DFT results

Q: What does r2SCAN+SOC give for V12As7 [P-6]?
A: The magnetocrystalline anisotropy constant is 0.071 MJ/m³ and the magneto-crystalline anisotropy energy E$_{MCA}$ is 0.010 meV per magnetic atom.

Task: estimate the r2SCAN+rVV10 result for BiCl2F [Immm].
Answer: E above hull 67 meV atom⁻¹, cohesion energy 3.16 eV per atom, volumetric mass density 4.91 g/cm^3 and DFT+SOC formation energy -1.519 eV per atom